At the DFT (PBEsol) level, NbMo [Pm-3m] shows a cell volume per atom of 16 A^3/atom.

At the PET-MAD-S 1.6 (machine-learned potential) level, tetragonal Rb₂Pb₂H₅Br [P4/mmm, No. 123] shows a cell volume per atom of 24 A^3/atom.

At the DFT (PBEsol) level, cubic Pb₃SiGe₄ [P4̄3m, No. 215] shows a cell volume per atom of 29 A^3/atom.

According to DFT (LDA), B2 VFe ((001) plane strained biaxially by -1%) has a calculated energy band gap of 0.0 eV.

According to DFT (PBE), trigonal TiMoN₂ [P3m1, No. 156] ((0001) plane strained biaxially by +1.2%) has a cell volume per atom of 10 A^3/atom.

According to DFT (PBE), monoclinic TiNbCo₂Si₂ [P2₁/m, No. 11] has a cell volume per atom of 13 A^3/atom.

At the AM05 level, cubic antiperovskite Ni₃GaN shows a cell volume per atom of 10 A^3/atom.

According to MACE-MPA-0 (machine-learned potential), rhombohedral ordered Sc₀.₈Al₀.₂N [R3̄m, No. 166] has a ΔEf of -1.8 eV atom⁻¹.

According to PET-OMat-S (machine-learned potential), trigonal YInAlN₃ [P3m1, No. 156] has a K0 of 171 GPa.

According to DFT (PBEsol), cubic Mo₂Co [Fm3̄m, No. 225] (under 4 GPa) has a unit cell dimension a of 5.639 Å, a ρ of 9.290 g/cm3, an average nearest-neighbour interatomic distance of 2.442 Å, a shortest Co nearest-neighbour distance of 2.442 Å, a maximum distance from Co to its first-shell neighbors of 2.442 Å and a volume change of -1.686 %.

At the DFT (LDA) level, GaAlN2 [P3m1] (P3m1 order with 12% unlike pairs) (remark: doubtful: it includes the strain energy of another functional's geometry) shows a ΔEf of -1.3 eV atom⁻¹.

At the DFT (PBE) level, trigonal AuPdSn₂ [P3̄m1, No. 164] shows a cell volume per atom of 22 A^3/atom.

At the PBEsol+SOC level, CsCl-type RbCl ((110) plane strained biaxially by +1%) (remark: doubtful) shows a hole eff. mass (directional harmonic avg.) of 1.416 m_0.

At the SevenNet-l3i5 (machine-learned potential) level, Ag2Nb8O21 [C2/m] shows a K0 of 195 GPa.

According to DFT (PBE), hexagonal MoZrN₂ [P6̄m2, No. 187] has a calculated energy band gap of 0.0 eV.

At the DFT (LDA) level, SnGe3Se4 [Pm] shows a softest optical mode frequency at q = 0 (negative if unstable) of 35.38 1/cm.